DFT results

Crystal & Symmetry & System & Functional & Remark & Result \\
\hline
ferroelectric orthorhombic HfO2 & - & N–Si defect pair (N_{O}–Si_{Hf}), lowest-energy configuration for each charge state & HSE06 hybrid DFT & not checked against measurements & change in charged-state formation energy at EF = VBM, q = +1, hydrostatic ΔV/V = -1.5% 38 meV; change in charged-state formation energy at EF = VBM, q = +1, hydrostatic ΔV/V = +1.5% -58 meV; strain-induced shift in formation energy under -2% in-plane biaxial strain on (001), q = +1, EF = E_VBM -64 meV; strain-induced shift in formation energy for charge state q = +1 with EF at the valence band maximum, uniaxial stress along [100], ε = -1% 17 meV; strain-induced shift in formation energy for charge state q = +1 with EF at the valence band maximum, uniaxial stress along [100], ε = +1% -30 meV \\
amorphous In-Ga-Zn oxide (In:Ga:Zn = 2:1:1) & - & In atom (bonded to 5 O; 2.09 Å from the defect) at an O vacancy (charge +2; the missing O was bonded to 3 In and 1 Zn; nearest metals In at 2.1 Å, In at 2.4 Å, Zn at 2.5 Å, In at 2.8 Å and Zn at 3.1 Å) & LAK on r2SCAN geometries & such values missed their lab check, which had only other elements; a learned potential made the glass; includes a lasting rearrangement of the glass & ¹¹⁵In nuclear quadrupole coupling constant (C_Q) -183 MHz \\
cubic BAs & - & Li interstitial (Li_{i}), q = +1, n_def = 1 × 10²⁰ cm⁻³, no scattering by free carriers & PBEsol (partly with r2SCAN force constants) + T-matrix and Boltzmann transport & the same calculation in r2SCAN missed its lab check on dopants that give free carriers & lattice thermal conductivity κL at 200 K 416 W m-1 K-1; lattice thermal conductivity κL at 400 K 251 W m-1 K-1; lattice thermal conductivity κL at 600 K 183 W m-1 K-1 \\
monoclinic (P21/c) HfO2 with Sn on 12.5% of the cation sites & - & stress-free, one quasi-random Hf28Sn4O64 cell & GGA-PBEsol & not checked against measurements & min(apc, bpc, cpc) 5.100 Å; intermediate pseudocubic lattice constant 5.166 Å; long-axis lattice parameter of the pseudocubic cell 5.288 Å \\
W(110) (clean surface) & - & reaction CH3O3S* + H2O → MeSO3H + OH* at a full inhibitor layer of methanesulfonic acid (bound by MeSO3H → CH3SO3* + ½ H2; 6.1 per nm²), surface cell area 1.48 nm², p = 10 Pa & transition-state theory on r2SCAN+rVV10 & this method missed its lab check on layers' densities and losses; a higher saddle may lie on the way; a lower path may exist; includes a rearrangement of the surface; the loss may only thin the layer; the top comes before the co-reactant splits & log10(net TOF / s⁻¹) at 150 °C, without competing reactions -10.3; log10(net TOF / s⁻¹) at 250 °C, without competing reactions -6.0; log10(net TOF / s⁻¹) at 350 °C, without competing reactions -4.4; log10(net TOF / s⁻¹) at 450 °C, without competing reactions -3.7 \\
[Co(C5H5N)(H2O)5]²⁺ in aqueous solution & - & octahedral, quartet, ligand bound by 1 ring N; ligand, in any protonation state: pyridine & B3LYP-D4/C-PCM with 12 explicit outer waters & - & average distance from cobalt to the nitrogen donor in the ligand's ring 2.128 Å; Co–water bond distance (avg.) 2.156 Å; no. of H-bonds donated to outer H₂O 10; number of solute–outer water hydrogen bonds with the solute as acceptor 4 \\
Al1 Cu1 & C2/m & random distribution of Al on the Cu sublattice, 6.0 defects per 100 lattice sites, i.e. 12% of the Cu sublattice & GGA-PBEsol & - & DOS at EF 0.25 states/(eV atom) \\
amorphous In-Ga-Zn oxide (In:Ga:Zn = 1:3:6) & - & O atom (bonded to 2 In, 1 Ga and 1 Zn at 1.87 to 2.19 Å), defect-free, quenched sample 3 & r2SCAN with semicore states & such values missed their lab check; a learned potential made the glass & oxygen-17 quadrupolar coupling C_Q -4.06 MHz \\